First-principles data

| Crystal | Case | Theory | Remark | Log10 of the net rate per site in s⁻¹, ignoring competing reactions (150 °C) | Log10 of the net rate per site in s⁻¹, ignoring competing reactions (250 °C) | Log10 of the net rate per site in s⁻¹, ignoring competing reactions (350 °C) | Log10 of the net rate per site in s⁻¹, ignoring competing reactions (450 °C) |
|---|---|---|---|---|---|---|---|
| amorphous SiO2 surface bearing 4.1 OH groups per nm² | reaction O-H* + MoO2Br2 → O-MoOBr2(OH)*, 1.45 nm² surface unit cell, gas-phase pressure of 10 Pa | transition-state theory on ωB97M-V//r²SCAN+rVV10 | r2SCAN+rVV10 missed its lab check on sticking probabilities; one patch of a glass that a learned potential made; the product can fall back, so it assumes a further step that takes 1 s; the slab has a lower form; with estimated vibrations | -12.3 | -12.7 | -13.0 | -13.1 |